Ba2Te7O16 (C2), (20-1) facet by DFT (r2SCAN) => γ_surf 0.5 J/m2
BaGa3AlThN6 (P1), (110) facet by DFT-PBEsol => γ_surf 1.1 J/m2
Mg11N (P-3m1), (10-13) facet by DFT (r2SCAN) => γ_surf 0.8 J/m2
Al3BS6 (P21), (001) surface by DFT (r2SCAN) => γ_surf 0.0 J/m2
Cu2B2Se3S (Pmn21), (120) facet by DFT (r2SCAN) => γ_surf 0.3 J/m2
SrCrO4 (I41/a), (123) surface, no spin by DFT (r2SCAN) => γ_surf 0.5 J/m2
NiPtSe2Br2 (P-3m1), (10-16) facet by r2SCAN+rVV10 => γ_surf 0.5 J/m2
AlTa2O6 (P42/mnm), (110) facet by r2SCAN+rVV10 => γ_surf 1.1 J/m2
Li10Au3Zn4GaAl2As10 (C2), (151) surface by DFT (r2SCAN) (remark: may be polar) => γ_surf 0.5 J/m2
Cd4InGaAs2S4 (Cm), (310) facet by r2SCAN+rVV10 => γ_surf 0.6 J/m2
Ca2Mg2Zn15 (R-3m), (10-14) facet by DFT (r2SCAN) => γ_surf 1.0 J/m2
InAlF4 (Imma), (010) facet by DFT (r2SCAN) (remark: may be polar) => γ_surf 1.6 J/m2